Calculated properties

Cl at the (101̄1)[12̄10] symmetric tilt grain boundary of hcp Ru, energetically preferred site, 0.66 nm² of boundary area per solute atom / r²SCAN / shortest Cl-Ru distance from the solute: 2.31 Å / net Bader charge of the Cl solute: -0.52 e / chlorine solute atomic volume from Voronoi analysis: 13.6 Å3